First-principles data

formula	space group	system	method	energy of formation [eV/atom]
Ru3H	P63/mmc	-	DFT-r2SCAN	0.07
C1 Lu3 Tl1	Pm-3m, no. 221	-	DFT-r2SCAN	-0.65
N3 Sc1 Zn3	R-3m, no. 166	-	DFT-r2SCAN	-0.63
La4CuO7	C2/m	-	DFT-HSE06	-3.05
Nb1 Sb1 Se4	P4122, no. 91	-	r²SCAN+rVV10	-0.59
F8 Ge1 Pt1	C2/c, no. 15	without spin polarization	r²SCAN+rVV10	-2.01
B1 Nb4	Pmmn, no. 59	-	DFT-r2SCAN	-0.33
Al1 Bi1 Ga1 Li1 Mg1 Pb1	P21/m, no. 11	-	DFT-r2SCAN	-0.21